First-principles data

compound; case; method; remark; E_surf (mean of both faces, relative to the equally strained crystal) [J m⁻²]; ΔE vs. unstrained bulk m-phase (P21/c) [meV per cation]
isolated slab with 6 metal-atom layers built from bulk antipolar Pbca Hf₀.₅Zr₀.₅O₂ in the (001) orientation; layered order with alternate Hf and Zr planes, 10.0 × 5.2 × 5.1 Å reference cell for indices, +3% biaxial lattice strain, no surface passivation; one-shot HSE06 on r²SCAN+rVV10 orbitals and geometries; "not checked against measurements; it may have no barrier to the lower form; only metastable"; 1.4; 563.7